DFT results

Formula  Case  Method  Remark  Acid dissociation constant (pKa) at 25 °C
acid dissociation [PbF(H2O)3]⁺ ⇌ [PbF(OH)(H2O)2] + H⁺ in water  -  r2SCAN-D4/SMD//B3LYP-D4 with 12 explicit outer waters  the same calculation in ωB97M-V/SMD missed its lab check; the method's mean absolute error on like measurements is 2.6 log units  3.6
deprotonation of [NbO(C6H5O2)(OH)2(H2O)] to [NbO(C6H4O2)(OH)2(H2O)]⁻ and H⁺ in aqueous solution  ligand, in any protonation state: catecholate  r2SCAN-D4/SMD//B3LYP-D4 with 12 explicit outer waters  the same calculation in ωB97M-V/SMD missed its lab check; the method's mean absolute error on like measurements is 2.6 log units  1.3